HSE06 on r2SCAN geometries run on amorphous Ga2O3, Ga atom (neighbours O at 1.81, 1.83, 1.86 and 1.91 Å; nearest metal Ga at 3.02 Å; 2.25 Å from the defect) at an O vacancy (charge +1; the missing O was bonded to 3 Ga; nearest metals Ga at 1.9 Å, Ga at 2.3 Å, Ga at 2.5 Å, Ga at 2.7 Å and Ga at 2.9 Å) (remark: not checked against measurements; a learned potential made the glass; the structure isn't a minimum in HSE06; this method's Ga and In couplings were 30 to 70% too small in two measured radicals; the isotropic part lacks core polarization; this form is never the stable one in HSE06) finished: isotropic ⁶⁹Ga hyperfine coupling = 39.7 MHz, principal ⁶⁹Ga hyperfine value (smallest in size) = 37.1 MHz, principal ⁶⁹Ga hyperfine value (middle in size) = 37.3 MHz, principal ⁶⁹Ga hyperfine value (largest in size) = 44.8 MHz
LAK on r2SCAN geometries run on amorphous InGaZnO4 (cooled at 270 K/ps), Ga atom (neighbours O at 1.84, 1.85, 1.85 and 1.90 Å; nearest metal Ga at 3.05 Å; 4.12 Å from the defect) at an O vacancy (charge +1; the missing O was bonded to 1 In, 1 Ga and 2 Zn; nearest metals Ga at 1.6 Å, Zn at 2.1 Å, In at 2.3 Å, Zn at 2.7 Å and Ga at 3.4 Å) (remark: not checked against measurements; a learned potential made the glass; the structure isn't a minimum in HSE06; the isotropic part lacks core polarization; this form is never the stable one in HSE06) finished: isotropic ⁶⁹Ga hyperfine coupling = 56.6 MHz, principal ⁶⁹Ga hyperfine value (smallest in size) = 51.8 MHz, principal ⁶⁹Ga hyperfine value (middle in size) = 52.2 MHz, principal ⁶⁹Ga hyperfine value (largest in size) = 65.7 MHz